Compound, Space group, Theory, Remark, Result
BaCuInF7, No. 15, r2SCAN, the magnetic order is undecided, largest site-resolved magnetic moment 0.76 Bohr magnetons; saturation magnetic polarisation Js 0.00 T; FM stabilisation energy against the most favourable competing order 0.0 meV per magnetic atom
CsCo2Bi2, No. 139, r2SCAN, the magnetic order is undecided, magnetization M 0.00 μB per atom
LaHTe, No. 187, the RPA on formation and cohesion (on PBE's orbitals), -, E_f (RPA) -1.40 eV/atom
chromium oxyhydroxide, No. 160, DFT (r²SCAN), -, r²SCAN bandgap before the G₀W₀ correction 2.88 eV